Calculated properties

1. nitrogen (C2/c, #15), under 2 GPa pressure: GLLB-SC (remark: doubtful: the differences between the cells may be largely numerical noise or rounding) mean electron effective mass 2.71 m_e
2. Zn2CdPb4STe6 (Cm): DFT (PBEsol) mean electron effective mass 0.37 m_e
3. Ga3Al3Sb2PAs3 (Cm, #8), +1.5% uniaxial deformation along [100]: DFT (PBEsol) mean electron effective mass 0.22 m_e
4. Na2LiSbTe4 (I-4): HSE06 hybrid DFT (remark: doubtful) mean electron effective mass 0.62 m_e
5. Ca3MgZn2N2As2 (Pm, #6): r2SCAN meta-GGA mean electron effective mass 0.70 m_e
6. Mg2Al2Se5 (P-3m1, #164), under 1 GPa pressure: DFT-LDA mean electron effective mass 0.17 m_e
7. C6H4ClNO2 (P-1, #2), under 1.5 GPa pressure: HSE06+D3 mean electron effective mass 1.25 m_e
8. BaPbIn4O8 (Pm, #6): r2SCAN meta-GGA (remark: doubtful) mean electron effective mass 0.54 m_e